Calculated properties

AgBi2S3F (P21/m), (010) surface, 9.8 Å film; r²SCAN+D4; E_vac − E_VBM: 4.96 eV